With G0W0 from r2SCAN, we obtain for BiAlSe2 [R-3m] a G0W0 quasiparticle lifetime of electrons 2 eV above the Fermi level of 10.7 fs, a hot-electron inelastic mean free path at 2 eV calculated with G0W0 of 6.6 nm, a hot-electron inelastic mean free path at 5 eV calculated with G0W0 of 4.3 nm, a τh at 2 eV (G₀W₀) of 15.7 fs and an inelastic scattering length of holes at 2 eV in the G0W0 approximation of 9.3 nm.